Simulation summary

Fe2Ni intermetallic [I4/mmm], (213) slab / r²SCAN / surface energy 2.4 J/m²
scandium aluminum phosphide (ScAl7P8) [P-4m2], (118) slab / r²SCAN / surface energy 1.0 J/m²
Pd4ZnAl3 intermetallic [R3], (11-23) slab / r²SCAN / surface energy 1.5 J/m²
CO2 [Pa-3], (111) surface / r²SCAN+rVV10 / surface energy 0.1 J/m²
Fe2Pd [I4/mmm], (102) surface / r²SCAN / surface energy 1.9 J/m²
copper gallium silicide (Cu37Ga9Si6) [R3m], (10-11) slab / GGA-PBEsol / surface energy 1.5 J/m²
zirconium nitride (Zr2N) [R-3m], (10-17) slab / r²SCAN+rVV10 / surface energy 2.1 J/m²
HfHo2O2N2(121) [Pbam] / r²SCAN / surface energy 1.5 J/m²
Y4NiRh2Pd [R-3m], (12-38) surface, no spin / GGA-PBEsol / surface energy 1.4 J/m²
TlSbP2S6(001) [P2_1] / r²SCAN / surface energy 0.2 J/m²
CaCu2SnGeTe4 [R3m], (10-14) surface / r²SCAN+rVV10 / surface energy 0.4 J/m²
indium telluride (In2Te) [P4/nmm], (001) slab / r²SCAN+rVV10 / surface energy 0.3 J/m²
lithium copper vanadium oxide (Li2CuVO4) [Pmn2_1], (110) slab / r²SCAN / surface energy 0.5 J/m²
ZnCdSb3As(001) [P4_1] / r²SCAN / surface energy 0.3 J/m²
Rb2Cs2Te3S3(10-1) [P1] / r²SCAN+rVV10 / surface energy 0.3 J/m²
half-Heusler SnCoTa(331), nonmagnetic calculation / r²SCAN (remark: may be polar) / surface energy 2.5 J/m²
potassium molybdenum oxide (K2MoO4) [C2/m], (001) slab / r²SCAN+rVV10 / surface energy 0.3 J/m²
Bi2GeO5 [Cmc21], (310) surface / GGA-PBEsol / surface energy 0.7 J/m²
indium aluminum arsenide (InAl4As5) [P2_1], (001) slab / r²SCAN+rVV10 / surface energy 0.8 J/m²
HgGeS(102) [P2_1/m] / r²SCAN+rVV10 / surface energy 0.3 J/m²
sodium lithium silver antimonide (NaLi3Ag2Sb2) [P-4m2], (113) slab / r²SCAN+rVV10 / surface energy 0.7 J/m²
GaIn3LiP3TeS(001) [Imm2] / r²SCAN+rVV10 (remark: may be polar) / surface energy 0.8 J/m²
NbTlI3Br2Cl(010) [Cc] / r²SCAN+rVV10 / surface energy 0.1 J/m²
MoLiOBrF4(101) [P1] / r²SCAN+rVV10 / surface energy 0.2 J/m²